Calculated properties

compound  symmetry  system  method  lowest optical phonon at the zone centre (negative if imaginary) [cm⁻¹]
TaIr  Cmmm, orthorhombic  fixed VIr cell  HSE06  121.8